Calculated properties

| compound | method | remark | ΔE of reaction with adsorbates at infinite separation [eV] |
|---|---|---|---|
| the reaction MoO2F2* + Si* → MoO2F* + SiF* on Mo(110) | r2SCAN+rVV10//rev-vdW-DF2 | this method puts whole depositions too far uphill | -0.52 |
| CH3C(CH)C(CH2)CH3* + O* → CH3C(C)C(CH2)CH3* + OH* on Ru(0001) | RPBE//rev-vdW-DF2 | not checked against measurements | 0.34 |